According to WC, Ag3CuNi2Sn2 [Amm2] has a theoretical band gap of 0.00 eV.